Simulation summary

CuSn$_3$O$_4$ (copper tin oxide) (Amm2, orthorhombic) (on the lattice of CdSn3O4) was studied in r²SCAN+rVV10 (remark: without LO-TO splitting), where its highest zone-center phonon equals 553 cm⁻¹.